| formula | case | theory | remark | quadrupole interaction constant C_Q of the ⁷¹Ga nucleus [MHz] |
|---|---|---|---|---|
| amorphous InGaZnO4 with a low mass density of 4.75 g cm⁻³ | Ga atom (bonded to 4 O; 3.19 Å from the defect) at an O vacancy (charge +2; the missing O was bonded to 2 In, 1 Ga and 1 Zn; nearest metals Ga at 2.1 Å, In at 2.2 Å, In at 2.7 Å, Zn at 2.9 Å and Ga at 3.1 Å) | HSE06 on r²SCAN geometries | such values missed their lab check; a learned potential made the glass; includes a lasting rearrangement of the glass | 25.2 |